## IrPt2NiSi4 (space group Pm), at 16 GPa
DFT-PBE results
longest distance from Pt to its first shell of neighbours: 2.855 Å
change in volume: -7.023 %

## orthorhombic NiPtGe2 (space group Pmc21, no. 26), +0.5% axial strain in the [100] direction
DFT-PBE results
longest distance from Pt to its first shell of neighbours: 2.926 Å
mean transverse strain: -0.167 %

## orthorhombic AlCu9PtIr (space group Imm2, no. 44)
DFT (LDA) results
longest distance from Pt to its first shell of neighbours: 2.588 Å

## Mo2Pt3Pd (space group Pmm2), -1% biaxial strain in the (001) plane
DFT-PBEsol results
longest distance from Pt to its first shell of neighbours: 2.815 Å
strain normal to the (001) plane: 0.703 %

## orthorhombic Pt4YLaSi4 (space group Cmmm, no. 65), -1% axial strain in the [100] direction
DFT-r2SCAN results
longest distance from Pt to its first shell of neighbours: 2.745 Å
mean transverse strain: 0.436 %

## monoclinic PtSnS4 (space group P2/m, no. 10), -0.5% biaxial strain parallel to (100)
PBE+D3(BJ) results
longest distance from Pt to its first shell of neighbours: 2.404 Å
strain normal to the (100) plane: 0.764 %

## monoclinic PtVSe4 (space group C2/m, no. 12), +2.4% biaxial strain parallel to (100)
PBE+D3(BJ) results
longest distance from Pt to its first shell of neighbours: 2.550 Å
strain normal to the (100) plane: -2.514 %

## MnPtNi2 (space group Pmm2)
DFT-PBE results
longest distance from Pt to its first shell of neighbours: 2.744 Å